Calculated properties

When Pb2SeSrTe2 (space group No. 71) is calculated with PET-MAD-S 1.6 (machine-learned potential), the transverse sound velocity vt of the polycrystalline aggregate is 1.794 km/s and the Debye temperature derived from elastic moduli is 183.9 K.

When a neutral Al antisite on the Ge site in AlCo6Ge (space group No. 123) (simulation box of 32 atoms) is calculated with r2SCAN, the average outward movement of the atoms coordinating the defect site is 0.021 Å and the displacement d_max of the most displaced host atom is 0.034 Å.

We ran PET-MAD-S 1.6 (machine-learned potential) on MgPb3S4 (space group No. 166) and found that its bulk modulus K is 60 GPa.

When a neutral Au-site vacancy in AuBaSn (space group No. 44) (24-atom cell, chemical potentials of the pure elements) is calculated with SevenNet-l3i5 (machine-learned potential), the formation energy is 1.1 eV.